Simulation summary

Q: What does GGA-PBEsol give for Pt₂In₃ in P3̄m1?
A: The density of states within about 0.4 eV of the Fermi energy is 0.267 states/eV per atom.

Q: What does PBEsol+DMFT give for ScMoCr4 in F-43m?
A: The highest long-lived on-site d-electron moment in the paramagnetic (PM) phase is 0.144 μB and the largest instantaneous d-shell magnetic moment is 2.009 μB.

Q: What does GGA-PBEsol give for a neutral nickel-site vacancy in NiIn₅ in I4/mcm (periodic cell with 24 atoms)?
A: The density of states within about 0.4 eV of the Fermi energy is 0.382 states/eV per atom.

Q: What does HSE give for a neutral Nb-on-Pd antisite (site 2 of 4) in Hf2NbPd9 in P4/mmm (24-atom cell)?
A: The density of states within about 0.4 eV of the Fermi energy is 0.381 states/eV per atom.

Q: What does r²SCAN give for Ba₄Cu₂Au in C2/m?
A: The bulk modulus B is 19 GPa.

Q: What does rev-vdW-DF2 give for a two-dimensional crystal of Hf₅SSe₉ in Cm (thickness of 2 layers)?
A: The computed lowest direct band-gap energy E_dir is 0.559 eV.

Q: What does r2SCAN+rVV10 give for a neutral gallium-site vacancy (site 1 of 3) in Sr₂Zn₃Ga₄Si in P4̄m2 (30-site supercell, all Δμ = 0 relative to the elemental phases)?
A: The E_f is 1.34 eV.

Q: What does r²SCAN give for a Ti₄Fe₅Al(110) slab in P4/mmm (4.1 Å slab) (remark: doubtful)?
A: The work function φ is 4.13 eV.

Q: What does GGA-PBEsol give for Ni substituting for Pt (12-fold site) in CaPt7Bi2P2 in I4/mmm (1 in 14)?
A: The substitutional energy is 0.98 eV.

Task: estimate the EV93 result for the (001) surface of PdIn4 in P4/nbm (5.8 Å film) (remark: doubtful: the k-mesh, or the interpolation on it, may be too coarse).
Answer: work function φ 3.55 eV

Task: estimate the HSE result for a bismuth substitutional on copper in rhombohedral LaCuO₃ (1 of 8 replaced) (remark: doubtful: the cells may differ in a second way, such as a distortion that only some of them made, so their differences needn't come from the stated change).
Answer: substitutional energy -3.12 eV

Q: What does HSE give for a silver substitutional on manganese in MnGaGe in P4/nmm (1 of 8 replaced)?
A: The density of states within about 0.4 eV of the Fermi energy is 0.279 states/eV per atom, the spin polarisation of the electronic states near the Fermi level is -3.51 % and the highest spin magnetic moment among all atomic sites is 4.110 μB.

Task: estimate the HSE result for a palladium substitutional on copper in Ti₂CuSn in P4/mmm (1 of 8 replaced).
Answer: density of states within about 0.4 eV of the Fermi energy 0.734 states/eV per atom

Q: What does r²SCAN give for a copper substitutional on nickel in Hf₂Ni in I4/mcm (x_Cu = 12.5%)?
A: The unit-cell edge length a is 6.391 Å, the cell length c is 5.230 Å, the avg. dopant–NN distance (10 neighbors) is 2.722 Å and the ΔV_atom/V_atom is 0.414 %.

Task: estimate the HSE result for a neutral ruthenium-on-rhodium antisite in RuRhPt₆ in P4/mmm (32-site supercell, all Δμ = 0 relative to the elemental phases) (remark: doubtful: it includes the strain energy of another functional's geometry).
Answer: E_f 0.48 eV

Task: estimate the r2SCAN+SOC result for a NbAu₄(101) slab in I4/mmm (11.4 Å slab).
Answer: work function φ 4.84 eV

Q: What does r²SCAN give for an iridium substitutional on niobium (5-fold site) in tetragonal Nb₄N₃ (1 of 20 replaced)?
A: The unit-cell edge length a is 4.409 Å, the cell length c is 8.630 Å, the avg. dopant–NN distance (5 neighbors) is 2.538 Å and the ΔV_atom/V_atom is 0.771 %.

Task: estimate the GFN1-xTB (tight binding) result for a tantalum substitutional on zirconium (site 2 of 3) in Zr₂S₃ in P3̄1c (1 of 16 replaced) (remark: doubtful: it relaxed to a cell whose proportions differ from the given one's by over 8%).
Answer: density of states within about 0.4 eV of the Fermi energy 2.380 states/eV per atom

Q: What does r²SCAN give for the (010) surface of Mn6Co5Ge in Cmmm (18.1 Å film)?
A: The magnetic moment is 2.34 μB/atom.

Task: estimate the HSE03 result for Hf substituting for Ti (site 1 of 2) in Ti6NbMoC4 in R3m (1 in 12).
Answer: density of states within about 0.4 eV of the Fermi energy 0.554 states/eV per atom

Q: What does rev-vdW-DF2 give for a gallium substitutional on aluminum in Sr₃HfAl₂O₉ in P3̄m1 (x_Ga = 25%)?
A: The density of states within about 0.4 eV of the Fermi energy is 0.606 states/eV per atom.

Q: What does GGA-PBEsol give for a gallium substitutional on germanium in Ca₂PtGe₃ in P6/mmm (1 of 12 replaced)?
A: The density of states within about 0.4 eV of the Fermi energy is 0.329 states/eV per atom.

Q: What does GGA-PBEsol give for Si₆Ge₅C in P31m (remark: doubtful: the gap is so narrow that the bands may be crossed or inverted)?
A: The computed energy gap is 0.08 eV.

Q: What does r²SCAN give for a neutral palladium-site vacancy in RhPdCuIn in F4̄3m (32-site supercell, all Δμ = 0 relative to the elemental phases)?
A: The E_f is 1.30 eV.